Computed values

Crystal, Space group, experimental value, Method, Calculated band gap [eV]
InGa5NPAs4, Pmm2, -, DFT-LDA, 0.00
Mn1 Ni3, "R-3m, no. 166", "Mn1 Ni3 (ordered fcc, Pm-3m): band gap = 0 eV (metallic, no gap)", SOGGA11, 0.00